Compound; Space group; Functional; Formation energy per atom [eV atom⁻¹]; measured
EuHgBr2; R-3m; r²SCAN+rVV10; -1.59; -
CoNiZnAl; P4mm; r2SCAN; -0.36; -
Li3HSe; Pm-3m; r2SCAN; -1.01; -
Cu3Ag; P21/m, monoclinic; r2SCAN; 0.09; -
RhAl5; I4/mcm; r2SCAN; -0.46; -
Fr3ZnBr5; I4/mcm; r²SCAN+rVV10; -1.72; -
Ba8IrF2; C2/m, monoclinic; r²SCAN+rVV10; -1.20; -
PbAt2; P63mc, hexagonal; r²SCAN+rVV10; -0.57; -
La3As2Te; P-3m1, trigonal; r²SCAN+rVV10; -1.90; -
CsMgUBr6; P-31c, trigonal; r²SCAN+U; -1.83; -
La2Pt4Al5; Fmmm, orthorhombic; r2SCAN; -1.08; -
Ca4Ni3Zn; Pmm2; r2SCAN; -0.12; -
MgHf2Ir2; P4/mbm; r2SCAN; -0.79; -
Na2TlMoF6; P21/c, monoclinic; r²SCAN+U; -2.71; -
Heusler Pd2TiAl; Fm-3m, cubic; r2SCAN; -0.77; -
Li2ZrWN4; Pmn21, orthorhombic; r2SCAN; -1.11; -
Gd2YPt2CuIn3; Amm2, orthorhombic; r2SCAN; -0.92; -
CaMn4In8; I4/mmm, tetragonal; r2SCAN; -0.15; -
rock-salt BaO; Fm-3m, cubic; r²SCAN+rVV10; -2.83; formation enthalpy = -132.3 kcal/mol (298 K)
Cs2NpV3F12; C2/m; r²SCAN+U; -3.33; -
YNi6Ge4; P-6m2, hexagonal; r2SCAN; -0.47; -
SrCa2Ag; P4/mmm; r2SCAN; -0.12; -
BaAcMnS4; Cmcm, orthorhombic; r2SCAN; -1.95; -
MnIrZn2; Fm-3m, cubic; r2SCAN; -0.32; -